Simulation summary

1. pristine monoclinic HfO2(-111), surface O atom (bonded to 2 Hf, and to Ta of the adsorbate; 0.1 Å above the adsorbate-free surface's top heavy atom) beside reacted TaF5 (split into F4Ta (on Hf and O) and F (on Hf)), coverage 0.76 per nm²: r2SCAN ΔSCF on r2SCAN+rVV10 geometries (remark: its lab check passed, but had no case like this; other products may be lower) BE(O 1s) relative to E_vac of the surface prior to adsorption (single-line experimental calibration) 535.86 eV, ΔE_B(O 1s) relative to the substrate line 0.37 eV, O 1s core-level shift excluding final-state screening, relative to the same line of the substrate 0.08 eV, final-state term of ΔE_B(O 1s) relative to the substrate peak 0.29 eV
2. Si2N2O (space group Cmc21), F on O's site next to F on O's site, charge -1, spin 1/2, about Cs symmetry, nucleus: Si with 3 N at 1.74 to 1.77 Å, 2.94 Å from the atom with the most spin, mean of 2 alike: HSE06 (remark: this charge is never the stable one; the isotropic part lacks core polarization) ²⁹Si principal hyperfine coupling constant (smallest in magnitude) -9.86 MHz, ²⁹Si A-tensor principal component of second-largest magnitude -11.1 MHz, largest-magnitude principal component of A(²⁹Si) -13.1 MHz
3. low-density non-crystalline InGaZnO4 (mass density 5.24 g/cm³), 18 O atoms (those within 4 Å of the defect) at an O vacancy holding two H (charge 0; as two H on metals; the missing O was bonded to 1 In, 1 Ga and 1 Zn; nearest metals Ga at 1.7 Å, Zn at 2.0 Å, In at 2.6 Å, Zn at 3.0 Å and In at 3.6 Å): r2SCAN (remark: not checked against measurements; a learned potential made the glass; includes a lasting rearrangement of the glass) site-averaged initial-state O 1s CLBE shift relative to the same sites without the defect 0.17 eV
4. Ge(111) with a monolayer of H (one on each outermost Ge atom), etch step (*Ge)GeF3 → *GeF + GeF2(g) (GeF2 leaving), 1.25 nm² cell: RPBE//r2SCAN+rVV10 (remark: r2SCAN+rVV10 missed its lab check on desorption) reaction energy to separated products 0.46 eV
5. amorphous SiO2 with a surface OH density of 4.1 nm⁻², band of the O-C stretch of CH3 bonded to O (one mode per cell) at the reacting site after the step O-H* + SiMe3(OMe) → O-SiMe2(OMe)* + CH4, 1.5 nm² cell: PBEsol (remark: such values missed their lab check in r2SCAN+rVV10; one small patch, and a learned potential made the glass; the product may have lower forms) vibrational frequency in the harmonic approximation 1053 cm⁻¹
6. clean a-Al2O3 slab, surface Al atom (bonded to 4 O; 2.4 Å below the adsorbate-free surface's top heavy atom) beside reacted ZnEt2 (split into C2H5Zn (on O) and C2H5 (on Al)), coverage 0.90 per nm²: r2SCAN+rVV10 (remark: one small patch, and a learned potential made the glass; other products may be lower) smallest bond length d(Al–O) 1.75 Å, distance from Al to its farthest bonded O neighbor 1.79 Å
7. O interstitial near the amorphous Al2O3/amorphous InGa3Zn2O8 interface, 3.6 Å into the amorphous Al2O3 from interface 1, bonded to 1 Al + 1 O at charge +1, bonded to 4 Al at charge -2: r2SCAN (remark: one site in one model; the glass itself may hold the carrier; the same calculation in HSE06 missed its lab check) thermodynamic transition level ε(0/-2) relative to the valence band maximum of amorphous InGa3Zn2O8 1.27 eV
8. B substituting for Si at the coincidence interface of tetragonal MoSi2(110) with TiN(001), one solute atom per 1.06 nm², matched at 6:12 surface cells, rotated by 1.7°, TiN strained by 2.7% and -3.8%: r2SCAN (remark: not checked against measurements; an idealized interface, with no sites tried inside the TiN) surface segregation energy from a substitutional site in bulk MoSi2 to the TiN fracture surface (negative if favorable) 1.19 eV
9. amorphous In-Ga-Zn oxide (In:Ga:Zn = 3:1:2), O atom (bonded to 2 In and 1 Zn; 3.38 Å from the defect) at interstitial H (charge -1; as a hydroxyl; nearest metals Ga at 2.6 Å, In at 2.7 Å, In at 2.7 Å, Zn at 2.8 Å and Zn at 2.8 Å): LAK on r2SCAN geometries (remark: such values missed their lab check; a learned potential made the glass; metals trap two of the electrons, and in HSE06 such forms are almost never as stable as charge +1; includes a lasting rearrangement of the glass) C_Q (e²qQ/h) of ¹⁷O 4.46 MHz
10. bare RuO2(110) surface, reaction InMe3 → InMe2* + Me* (dissociative adsorption), 1.18 nm² cell: RPBE//r2SCAN+rVV10 (remark: not checked against measurements; its electronic state is in doubt; r2SCAN+rVV10's magnetism here may be an artefact) reaction energy with the separated reactants as the zero of energy, to the product -0.42 eV, E_rxn at the most stable site found (product vs. separated reactants) -1.02 eV
11. wurtzite zinc oxide (space group No. 186), Os_Zn, in its lowest form at each charge: HSE06 (remark: not checked against measurements) ε(+3/+2) − E_VBM at ΔV/V = -1.5% (hydrostatic) 0.884 eV, ε(+3/+2) − E_VBM at ΔV/V = +1.5% (hydrostatic) 1.055 eV, ε(+3/+2) − E_VBM at -2% biaxial (001) strain 0.810 eV, ε(+3/+2) − E_VBM at +2% biaxial (001) strain 1.172 eV, (+3/+2) charge transition level above the VBM at -1% strain under uniaxial stress along [100], most favorable defect orientation 0.930 eV, (+3/+2) charge transition level above the VBM at +1% strain under uniaxial stress along [100], most favorable defect orientation 0.982 eV
12. m-zirconia, Ge_Zr-Y_Zr, charge 0, spin 1/2, about C1 symmetry, nucleus: Zr with 7 O at 2.02 to 2.36 Å, 2.12 Å from the atom with the most spin: HSE06 (remark: a lower, rearranged state exists; the isotropic part is numerically unsure by about 3 MHz; the isotropic part lacks core polarization) smallest-magnitude principal value of the ⁹¹Zr hyperfine tensor 13.1 MHz, ⁹¹Zr hyperfine interaction tensor eigenvalue of second-largest magnitude 15.4 MHz, ⁹¹Zr principal hyperfine coupling constant of largest magnitude 16.2 MHz
13. alpha-quartz GeO2 (space group P3121), interstitial Au: DD-RSH-CAM (remark: a lower state may be missing; spin-orbit coupling matters here, and is left out; less sure for a partly filled d or f shell; the host's gap may be too wide; this method missed its lab check) E(2+/+) - E_VBM 2.81 eV, E_CBM - E(2+/+) 5.57 eV, E(+/-) - E_VBM 6.36 eV, E_CBM - E(+/-) 2.01 eV
14. hexagonal lanthanum oxide, N_O-V_O, charge -1, at a 4-fold site of O and a 6-fold site of O, Cs symmetry, atom: the defect's N, with 4 La as neighbours: r2SCAN largest eigenvalue of the on-site force-constant matrix (all other atoms held fixed) 12.1 eV/Å², intermediate principal value of the onsite force-constant tensor Φ_ii (all other atoms clamped) 11.5 eV/Å², self-force constant along the softest principal axis with the rest of the lattice frozen 8.75 eV/Å²
15. interstitially incorporated Be in amorphous Ta50Si20N30, relaxed from the largest voids, mean over sites: RPBE on r2SCAN geometries (remark: not checked against measurements; a learned potential made the glass) formation energy in the Be-rich limit (bulk Be reference) 0.21 eV
16. α-gallium nitride, Cd_Ga-Fe_Ga, charge 0, spin 2, about C1 symmetry, nucleus: Ga with 4 N at 1.93 to 1.96 Å, 3.23 Å from the atom with the most spin: DD-PBE0 on HSE06 geometries (remark: the isotropic part lacks core polarization) Fermi contact term for ⁶⁹Ga 21.7 MHz, Ga-69 dipolar hyperfine constant A_dip (A∥ = A_iso + 2A_dip) 2.00 MHz
17. Zr adatom on free-standing single-layer hexagonal BN with an SW defect, where it lands from above: r2SCAN+rVV10 (remark: this method missed its lab check; the atom heals the defect) atom height above the monolayer mid-plane 1.84 Å
18. reaction Al(N(CH3)2)(Me-amd)* → Al(N(CH3)2)* + Me-amd* on Al-terminated NiAl(100), Me-amd: N,N'-dimethylacetamidinate: optB88-vdW//rev-vdW-DF2 (remark: the same calculation in rev-vdW-DF2 missed its lab check) transition-state energy relative to the adsorbed reactant 0.58 eV
19. amorphous Ga-Zn-O with Ga:Zn = 1:5, Zn atom (neighbours O at 1.94, 1.94, 1.94 and 2.11 Å; nearest metal Zn at 2.86 Å; 7.27 Å from the defect) at an O vacancy holding one H (charge 0; as H on metal; the missing O was bonded to 1 Ga and 2 Zn; nearest metals Zn at 1.8 Å, Zn at 2.1 Å, Zn at 2.7 Å, Ga at 2.7 Å and Zn at 2.8 Å): HSE06 on r2SCAN geometries (remark: a learned potential made the glass; this form is never the stable one in HSE06) s contribution to the local spin moment in the PAW sphere 0.002 electrons, p-electron spin moment of the atom within its PAW sphere 0.003 electrons, d spin density integrated over the atom's PAW sphere 0.002 electrons
20. Hf on Si's site near the interface of pseudomorphic Si0.75Ge0.25 on Si(001), 2.0 Å into the Si from interface 1, at a site bonded to 4 Si: r2SCAN (remark: one site in one model; one charge is only metastable; includes a wider rearrangement of the stack) defect transition level (+2/0) above E_V of Si0.75Ge0.25 -0.39 eV
21. outward diffusion of S at the Al-terminated γ-TiAl(110) surface, indices of the four-atom cell, 1.5 S atoms/nm², from its most stable site up to 2.15 Å deep to that on the surface: r2SCAN+rVV10 on rescaled rev-vdW-DF2 geometries (remark: not checked against measurements; the slab may have a lower magnetic state; metastable, as a structure with a displaced host atom lies lower; the saddle leads to a state with a displaced host atom) overall energy barrier without zero-point correction 0.99 eV
22. beta-gallium oxide, Pt_Ga, charge 0, spin 1/2, on the Ga site with 6 O at a mean 2.00 Å, about C1 symmetry, nucleus: Ga with 6 O at 1.93 to 2.13 Å, 3.13 Å from the atom with the most spin: HSE06 (remark: the isotropic part lacks core polarization) smallest-magnitude principal value of the ⁶⁹Ga hyperfine tensor -16.3 MHz, intermediate-magnitude principal value of the ⁶⁹Ga hyperfine tensor -16.8 MHz, principal value of A(⁶⁹Ga) with the greatest magnitude -17.1 MHz
23. 4H-silicon carbide, As_Si-Si_C, 4H polytype, charge 0, spin 1/2, on the hexagonal site of C and the quasi-cubic site of Si, about Cs symmetry, nucleus: Si with 4 C at 1.86 to 1.89 Å, 2.81 Å from the atom with the most spin, mean of 2 alike: DD-PBE0 on HSE06 geometries (remark: this charge is never the stable one) local spin population from Voronoi analysis 0.024 electrons
24. sublimation In2(C5H10N)2(Me)4(s) → In2(C5H10N)2(Me)4(g) (C5H10N has SMILES [NH-]C1CCCC1), molecular crystal, space group P21, hypothetical packing copied from the Al analogue: rev-vdW-DF2 (remark: this method missed its lab check on differences between like compounds; the real compound may be bridged, and far less volatile; this functional's sublimation energies depend on the pseudopotentials) static sublimation energy without vibrational contributions 127.3 kJ/mol, ΔH_subl at T = 298 K 122.1 kJ/mol, crystal dissociation energy into unrelaxed monomers 134.2 kJ/mol, monomer relaxation energy E(optimized) − E(crystal geometry) -6.9 kJ/mol
25. amorphous In-Ga oxide (In:Ga = 1:5), O atom (bonded to 2 In and 1 Ga; 3.66 Å from the defect) at interstitial H (charge +1; as a hydroxyl; nearest metals Ga at 2.3 Å, Ga at 2.5 Å, In at 2.5 Å, Ga at 2.6 Å and Ga at 3.0 Å): HSE06 on r2SCAN geometries (remark: such values missed their lab check; a learned potential made the glass) C_Q (e²qQ/h) of ¹⁷O 5.22 MHz
26. normal Ge–Ge bond carrying 2 additional F atoms close to the interface of GeO2 on Ge(001), 1.1 Å into the Ge from interface 1: TASK (remark: one site in one model; one charge is only metastable; includes a wider rearrangement of the stack; the same calculation in HSE06 missed its lab check) (+2/+1) charge transition level above the Ge VBM -0.17 eV, (+2/0) charge transition level above the Ge VBM -0.79 eV, (+1/0) charge transition level above the Ge VBM -1.41 eV
27. tetragonal Al3Hf (space group No. 139), freestanding 0.7 nm thick membrane with (112) surface orientation, made, D022 structure, 3 atomic layers: RPBE on rescaled r2SCAN geometries (remark: not checked against measurements) formation energy per atom relative to the parent bulk crystal at 0 K 0.444 eV per atom, excess energy per unit nominal surface area at 0 K 1.44 J/m²
28. the aqueous cleavage of the Si-N bond of Si(OH)3-NHSiH3 (a cluster model of silicon nitride) by water, 6 further explicit waters, in pure water, associative path: B3LYP-D4/C-PCM (remark: this method missed its lab check; ωB97M-V's Si-N barriers are far below those from measured etch rates) Gibbs free energy at 25 °C of the upper point relative to the lower point (points taken from the ωB97M-V barrier) 71.6 kJ/mol
29. Mg/Ge co-doped zinc-blende AlN (8.33% Mg and 8.33% Ge, as fractions of cation sites), stress-free, one quasi-random Al40Mg4Ge4N48 cell: r2SCAN+rVV10 effective number of nearest neighbors of Al 4.0, mean bond length at Al sites 1.891 Å, effective number of nearest neighbors of Ge 4.0, mean bond length at Ge sites 1.876 Å, effective number of nearest neighbors of Mg 4.0, mean bond length at Mg sites 2.032 Å
30. Ni substituting for Al at the (211) twin boundary in θ-CuAl2, 1.36 solute atoms per nm²: PBEsol + Landauer transport (remark: the same calculation in r2SCAN missed its lab check on pure metals' clean boundaries; may include another fault beside the boundary; may not be converged) additional specific resistance due to the solute 0.045 fΩ m², Sharvin-corrected specific resistance 0.912 fΩ m², ⟨R⟩, average electron reflection probability 47.3 %, area-normalized Landauer conductance 0.5193 ×10¹⁵ S/m²
31. hexagonal WC (tungsten carbide) (space group No. 187), WC-type structure, under a constant hydrostatic pressure of 8 GPa, in tension along [2-1-10], other stresses relaxed, stress and strain counted from the hydrostatic state: r2SCAN ΔH at tensile strain ε = 30% 931.9 meV/atom
32. cubic yttrium oxide, Hf_Y, charge 0, spin 1/2, on the Y site with 6 O at a mean 2.28 Å, about C1 symmetry, nucleus: Y with 6 O at 2.24 to 2.38 Å, 3.81 Å from the atom with the most spin: DD-PBE0 on HSE06 geometries local spin population from Voronoi analysis 0.131 electrons